Formula; Functional; Result
isolated Ir atom adsorbed on the basal plane of single-layer 1T-SnS₂; r2SCAN+rVV10; "shortest distance to an S atom at the most stable adsorption site 2.25 Å; vertical adatom height in the most favourable adsorption site, referenced to the clean surface's outermost atom 0.09 Å; Bader charge at the lowest-energy site 0.07 e; absolute Hirshfeld spin moment of the adatom at its most stable site 0.44 μB"
Si_1 on monolayer WS₂; r2SCAN+rVV10; "d_min(adatom–S) at the saddle point of the lowest-energy hopping path 2.24 Å; Δz from the clean surface's topmost atom, at the saddle point of the hop with the lowest activation energy 1.84 Å; Bader charge at the saddle point of the lowest-barrier hop 0.64 e; adatom local spin magnetic moment, magnitude, by Hirshfeld analysis at the saddle of the minimum-barrier hop 0.19 μB"